DFT results

## Sr2Pd4Sb3As in P-4m2
r²SCAN results
states at the Fermi level per eV per atom of its element (Sr 4d): 0.34
states at the Fermi level per eV per atom of its element (Pd 4d): 0.29
states at the Fermi level per eV per atom of its element (Sb 5s): 0.043
states at the Fermi level per eV per atom of its element (Sb 5p): 0.50
states at the Fermi level per eV per atom of its element (As 4s): 0.050
states at the Fermi level per eV per atom of its element (As 4p): 0.46